First-principles data

GGA-PBEsol gives a (001) film of Rh2Al9 (about 9 Å thick, with Ni for the outermost Al) a ⟨d_NN⟩ of 2.370 angstrom, a separation of the outermost nuclei along the surface normal of 6.738 angstrom and a d_NN between a substituted site and the rest of the film of 2.249 angstrom.

GGA-PBE predicts that the (100) face of orthorhombic GeO4Sn in Cmmm (9.8 Å film) has a ⟨d_NN⟩ of 1.929 angstrom, a vertical distance between the film's topmost and bottommost nuclei of 9.257 angstrom and a shortest interatomic contact of 1.824 angstrom.

GGA-PBE gives the (010) surface of Pb5SSe4 in Immm (12.4 Å film) a ⟨d_NN⟩ of 2.869 angstrom, a vertical distance between the film's topmost and bottommost nuclei of 9.411 angstrom and a shortest interatomic contact of 2.751 angstrom.

GGA-PBEsol gives the (110) face of L21 AlNbRu2 (8.7 Å film) a ⟨d_NN⟩ of 2.578 angstrom, a vertical distance between the film's topmost and bottommost nuclei of 6.702 angstrom and a shortest interatomic contact of 2.519 angstrom.

GGA-PBEsol gives the (001) face of monoclinic ZnSnO3 (zinc metastannate) in C2/m (11.8 Å film) a ⟨d_NN⟩ of 1.945 angstrom, a vertical distance between the film's topmost and bottommost nuclei of 10.57 angstrom and a shortest interatomic contact of 1.867 angstrom.

GGA-PBEsol gives the (111) surface of AuSn2 in Fm-3m (7.7 Å film) a ⟨d_NN⟩ of 2.846 angstrom, a vertical distance between the film's topmost and bottommost nuclei of 5.731 angstrom and a shortest interatomic contact of 2.796 angstrom.

r2SCAN meta-GGA gives the (010) face of monoclinic C3Cd2MgN6 in C2/m (15.5 Å film) a ⟨d_NN⟩ of 1.487 angstrom, a vertical distance between the film's topmost and bottommost nuclei of 13.66 angstrom and a shortest interatomic contact of 1.226 angstrom.

GGA-PBEsol gives the (100) face of orthorhombic IrPdSi2 in Pmn21 (7.0 Å film) a ⟨d_NN⟩ of 2.346 angstrom, a vertical distance between the film's topmost and bottommost nuclei of 5.091 angstrom and a shortest interatomic contact of 2.302 angstrom.

GGA-PBE predicts that a (100) film of HfZrSi2 (about 11 Å thick (on the ordered crystal's own axes), with Ti for the outermost Zr) has a ⟨d_NN⟩ of 2.602 angstrom, a separation of the outermost nuclei along the surface normal of 9.027 angstrom and a d_NN between a substituted site and the rest of the film of 2.544 angstrom.

PBE+D3(BJ) predicts that a two-dimensional crystal of hexagonal WS2 (tungsten disulfide) in P63/mmc (2 layers) has a ⟨d_NN⟩ of 2.409 angstrom, a separation of the outermost nuclei along the surface normal of 9.243 angstrom and a mean layer spacing of 6.090 angstrom.

GGA-PBEsol predicts that the (100) face of orthorhombic AlGa2P3 in Imm2 (3.9 Å film) has a ⟨d_NN⟩ of 2.285 angstrom, a vertical distance between the film's topmost and bottommost nuclei of 2.351 angstrom and a shortest interatomic contact of 2.280 angstrom.

GGA-PBE gives the (100) face of orthorhombic As2Ga2In3P3 in Imm2 (6.2 Å film) a ⟨d_NN⟩ of 2.506 angstrom, a vertical distance between the film's topmost and bottommost nuclei of 4.886 angstrom and a shortest interatomic contact of 2.390 angstrom.